Simulation summary

1. BaSr4Al5Sn (P-6m2, no. 187): r2SCAN resistivity–mean free path product along the worst axis 36.6 ×10⁻¹⁶ Ω m²
2. YScAuZn (F-43m): r2SCAN shear modulus 32.6 GPa, E-modulus 87.0 GPa, Poisson coefficient 0.34, ρ 7.85 g cm⁻³, bulk modulus 88.2 GPa, elastic anisotropy index Aᵁ 0.14
3. Ag2Ga5 (R-3m): r2SCAN cell volume per atom 18 Å3/atom
4. La8Bi4AsTe3 (R-3m, no. 166): r2SCAN+rVV10 shear modulus 32.1 GPa, E-modulus 81.4 GPa, Poisson coefficient 0.27, ρ 7.24 g cm⁻³, bulk modulus 58.1 GPa, elastic anisotropy index Aᵁ 2.0